Calculated properties

a substrate-free MoS2 monolayer with sulfur vacancies on 1/16 of its top-face S sites and adsorbed SF6 (coverage 0.72 × 10¹⁴ cm⁻², molecular state) was studied in ωB97M-V//r2SCAN+rVV10 (remark: not checked against measurements), where its binding energy to the surface (negative if bound) equals -0.32 eV.

CO adsorbed on α-cristobalite SiO2(101) with 2.4 OSiMe3 and 2.4 OH per nm² (coverage 0.61 per nm², intact) was studied in RPA+rSE@PBEsol//r2SCAN+rVV10 (remark: not checked against measurements; one of several forms of this termination), where its binding energy to the surface (negative if bound) equals -0.25 eV.

Within RPBE//rev-vdW-DF2, adsorbed CH3CH(CH3)OH on Ir(111) with preadsorbed F at 11.6 atoms/nm² (surface cell area 1.03 nm²) (remark: the same calculation in rev-vdW-DF2 missed its lab check on clean surfaces) is found to have a ΔE_ads (negative for stable adsorption) of -0.83 eV and an adsorption energy difference from the bare surface (positive if weaker) of -0.87 eV.

AlBr3 adsorbed on Mo(111) was studied in r2SCAN+rVV10//rev-vdW-DF2 (remark: the same calculation in rev-vdW-DF2 missed its lab check; some starts fell apart, so it may be short-lived), where its ΔE_ads (negative for stable adsorption) equals -4.63 eV and its formation energy relative to Al(s), HBr(g) and H2(g) equals -7.75 eV.

CF2 on Si0.5Ge0.5(100) with Si–OH and Ge–H on every dimer, arranged on alternate sides of the row (coverage 0.82 × 10¹⁴ cm⁻², molecular state) was studied in rev-vdW-DF2//r2SCAN+rVV10 (remark: not checked against measurements; one random arrangement of the alloy; at best metastable, as a reacted form is lower in r2SCAN+rVV10), where its binding energy to the surface (negative if bound) equals -0.62 eV.

atomic F adsorbed on bare anatase TiO2(001) (0.78 adsorbates per nm²) was studied in rev-vdW-DF2//r2SCAN+rVV10 (remark: not checked against measurements; the real surface's reconstruction is left out; a bond of the surface opens), where its binding energy to the surface (negative if bound) equals -3.05 eV and its Ead referenced to 0.5 F2 equals -1.87 eV.

CH3CCN(CH3)CH3 on the mixed aluminum/nickel-terminated NiAl (110) surface was studied in r2SCAN+rVV10//rev-vdW-DF2 (remark: the same calculation in rev-vdW-DF2 missed its lab check), where its ΔE_ads (negative for stable adsorption) equals -2.55 eV and its formation energy w.r.t. CH4(g) + NH3(g) + H2(g) equals 5.44 eV.

Within HSE06-D3//r2SCAN+rVV10, O3 on fluorinated m-HfO2(-111), surface F density 18.3 × 10¹⁴ cm⁻² (coverage 0.76 × 10¹⁴ cm⁻², molecular state) (remark: not checked against measurements; the surface is metastable, as it has a lower form) is found to have a binding energy to the surface (negative if bound) of -0.30 eV.

SiMe3(NHSiMe3) adsorbed on a free monolayer of h-BN (coverage 0.74 × 10¹⁴ cm⁻², molecular state) was studied in RPBE-D3//r2SCAN+rVV10 (remark: not checked against measurements), where its binding energy to the surface (negative if bound) equals -0.51 eV.

BF3 adsorbed on the clean β-Ga2O3(010) surface (coverage 0.73 × 10¹⁴ cm⁻², molecular state) was studied in r2SCAN+rVV10 (remark: not checked against measurements; the surface is metastable, as it has a lower form), where its binding energy to the surface (negative if bound) equals -2.54 eV.

Within r2SCAN+rVV10, GeCl4 adsorbed on Ru(0001), with a quarter layer of O in hcp hollows (2×2) (coverage 0.99 per nm², intact) (remark: not checked against measurements; at best metastable, as a reacted form is lower in r2SCAN+rVV10) is found to have a binding energy to the surface (negative if bound) of -0.92 eV.

Within HSE06-D3//r2SCAN+rVV10, HF adsorbed on GaN(10-10), with one OH on each top Ga and one H on each top N (coverage 1.01 per nm², intact) (remark: not checked against measurements) is found to have a binding energy to the surface (negative if bound) of -0.77 eV.

Within rev-vdW-DF2, H2 on the mixed silicon/titanium-terminated Ti5Si3 (0001) surface (remark: this method missed its lab check; the program warned about an electronic state) is found to have a ΔE_ads (negative for stable adsorption) of -0.38 eV.

SiH2I2 on Si-terminated RhSi(011) in the MnP structure, indexed with b < a < c was studied in optB88-vdW//rev-vdW-DF2 (remark: the same calculation in rev-vdW-DF2 missed its lab check; some starts fell apart, so it may be short-lived), where its ΔE_ads (negative for stable adsorption) equals -0.83 eV and its formation energy w.r.t. HI(g) + SiH4(g) + H2(g) equals -2.19 eV.

Within rev-vdW-DF2, cyclo[CH(SiI3)CHCHCHCH]/NiSi2(111) adsorption system (Si-terminated surface) (remark: this method missed its lab check) is found to have a ΔE_ads (negative for stable adsorption) of -1.69 eV and a formation energy relative to HI(g), SiH4(g), CH4(g) and H2(g) of 2.12 eV.

Within ωB97M-V//r2SCAN+rVV10, MgCp2 adsorbed on fluorinated monoclinic ZrO2(-111), with 18.0 F per nm² (coverage 0.75 × 10¹⁴ cm⁻², molecular state) (remark: not checked against measurements; partly dissociated, with a bond stretched by over 18%; the surface is metastable, as it has a lower form; a bond of the surface opens) is found to have a binding energy to the surface (negative if bound) of -0.99 eV.

MoO2Cl2 on clean Ge(100)-p(2×2) with buckled dimers (coverage 0.78 × 10¹⁴ cm⁻², molecular state) was studied in RPA+rSE@PBEsol//r2SCAN+rVV10 (remark: not checked against measurements), where its binding energy to the surface (negative if bound) equals -1.59 eV.

Within RPBE-D3//r2SCAN+rVV10, atomic H adsorbed on bare GaP(110) (coverage 0.80 per nm²) (remark: the same calculation in r2SCAN+rVV10 missed its lab check; the gap nearly closes, so it's sensitive to the cell and method) is found to have a binding energy to the surface (negative if bound) of -1.66 eV and an Ead referenced to 0.5 H2 of 0.62 eV.

Within optB88-vdW, SO2 adsorbed on bare C54-TiSi2(001) (coverage 0.64 per nm², intact) (remark: not checked against measurements; the thin slab distorts; the surface is metastable, as it has a lower form; at best metastable, as a reacted form is lower in r2SCAN+rVV10) is found to have a binding energy to the surface (negative if bound) of -3.25 eV.

atomic N adsorbed on amorphous Si3N4 with 4.3 NH2 and 4.3 NH per nm² (coverage 0.86 per nm²) was studied in RPBE-D3//r2SCAN+rVV10 (remark: not checked against measurements; one small patch, and a learned potential made the glass; the surface is metastable, as it has a lower form; a bond of the surface opens), where its binding energy to the surface (negative if bound) equals -3.16 eV and its Ead referenced to 0.5 N2 equals 1.89 eV.

CO on Ta-ended bare θ-TaN(0001) (coverage 1.12 × 10¹⁴ cm⁻², molecular state) was studied in RPA@PBEsol//r2SCAN+rVV10 (remark: not checked against measurements; the surface is metastable, as it has a lower form), where its binding energy to the surface (negative if bound) equals -2.41 eV.

HBr adsorbed on fluorinated wurtzite ZnO(10-10), with 11.9 F per nm² (coverage 0.75 per nm², intact) was studied in r2SCAN+rVV10 (remark: not checked against measurements; the surface is metastable, as it has a lower form; at best metastable, as a reacted form is lower in r2SCAN+rVV10), where its binding energy to the surface (negative if bound) equals -0.46 eV.

Within RPBE-D3//r2SCAN+rVV10, In(NMe2)3 adsorbed on bare amorphous InGaZnO4 (coverage 0.86 × 10¹⁴ cm⁻², molecular state) (remark: not checked against measurements; one small patch, and a learned potential made the glass; counts from the monomer, though the vapour can be largely dimers) is found to have a binding energy to the surface (negative if bound) of -3.73 eV.

CH2NH on Si-terminated TiSi(210) (b < c < a setting) was studied in r2SCAN+rVV10//rev-vdW-DF2 (remark: the same calculation in rev-vdW-DF2 missed its lab check), where its ΔE_ads (negative for stable adsorption) equals -1.76 eV and its formation energy w.r.t. CH4(g) + NH3(g) + H2(g) equals 0.92 eV.

dicobalt hexacarbonyl tert-butylacetylene adsorbed on bare Si(100), with buckled dimers (p(2×2)) (coverage 0.42 per nm², intact) was studied in HSE06-D3//r2SCAN+rVV10 (remark: the same calculation in r2SCAN+rVV10 missed its lab check; partly dissociated, with a bond stretched by over 18%), where its binding energy to the surface (negative if bound) equals -2.50 eV.

CH3OH adsorbed on Ni/Si-terminated NiSi(010) (axes b < a < c) was studied in RPBE//rev-vdW-DF2 (remark: the same calculation in rev-vdW-DF2 missed its lab check), where its ΔE_ads (negative for stable adsorption) equals -0.22 eV and its formation energy w.r.t. CH4(g) + H2O(g) + H2(g) equals 1.07 eV.

MoCl5(ads) on hex. MoSi2(10-11) (Si-term.) was studied in optB88-vdW//rev-vdW-DF2 (remark: the same calculation in rev-vdW-DF2 missed its lab check; the surface itself rearranges), where its ΔE_ads (negative for stable adsorption) equals -3.00 eV and its formation energy relative to Mo(s), HCl(g) and H2(g) equals -4.02 eV.

Ta(NMe2)5 adsorbed on amorphous Al2O3 with 7.2 F per nm² (coverage 0.45 × 10¹⁴ cm⁻², molecular state) was studied in rev-vdW-DF2//r2SCAN+rVV10 (remark: not checked against measurements; partly dissociated, with a bond stretched by over 18%; one small patch, and a learned potential made the glass; the surface is metastable, as it has a lower form; a bond of the surface opens), where its binding energy to the surface (negative if bound) equals -1.78 eV.

atomic N adsorbed on the clean In0.5Ga0.5As(110) surface (0.69 adsorbates per nm²) was studied in r2SCAN+rVV10 (remark: this method missed its lab check; the alloy is an ordered stand-in; a bond of the surface opens), where its binding energy to the surface (negative if bound) equals -3.09 eV and its Ead referenced to 0.5 N2 equals 1.71 eV.

an HEtCp molecule adsorbed on the (111) surface of nickel (EtCpH: 1-ethylcyclopentadiene) was studied in rev-vdW-DF2 (remark: this method missed its lab check), where its ΔE_ads (negative for stable adsorption) equals -1.79 eV and its ΔEf [CH4(g)/H2(g) reference] equals 5.32 eV.

SiH3OC(CH3)(CHC(CH3)(O)) adsorbed on Co/Si-terminated CoSi2(110) was studied in RPBE//rev-vdW-DF2 (remark: the same calculation in rev-vdW-DF2 missed its lab check; a lower, chelated state may have been missed; some starts fell apart, so it may be short-lived), where its ΔE_ads (negative for stable adsorption) equals -0.19 eV and its formation energy relative to CH4(g), H2O(g), SiH4(g) and H2(g) equals 6.01 eV.

Within RPBE-D3//r2SCAN+rVV10, TiCl4 adsorbed on hydroxylated tetragonal SrTiO3(001), SrO-ended, with 3.3 OH that bridge two Sr and 3.3 lattice OH per nm² (coverage 0.83 per nm², intact) (remark: not checked against measurements; the real surface's reconstruction is left out; the surface is metastable, as it has a lower form; a bond of the surface opens) is found to have a binding energy to the surface (negative if bound) of -2.99 eV.